DFT results

With PBEsol on r2SCAN+rVV10 geometries, we obtain for the Ruddlesden–Popper (RP) compound Sr$_4$Ti$_3$O$_{10}$ ((001) film at -0.5% biaxial strain, space group Cmce, the ideal Ruddlesden-Popper cell's axes a ≤ b) (remark: not checked against measurements) a mean Born dynamical charge of oxygen in the a direction of -3.14 e, a ⟨Z*$_{bb}$⟩ of O of -3.14 e and a ⟨Z*$_{cc}$⟩ of O of -2.90 e.